HSE06 gives an O vacancy next to 2 substitutional N on 2 neighboring O sites, near the interface of amorphous La$_{2}$O$_{3}$ on amorphous SiO$_{2}$ (d$_{int}$ = 1.8 Å (in a-La$_{2}$O$_{3}$, from interface #1)) (remark: one site in one model; a metastable level; involves a charge at which two N have bonded as N2 or its anion; the defect moves or rebonds away from this site; includes a wider rearrangement of the stack; an unsure charge correction; this method missed its lab check) a (+3/+2) charge transition level above the VBM of amorphous La$_{2}$O$_{3}$ of 2.71 eV.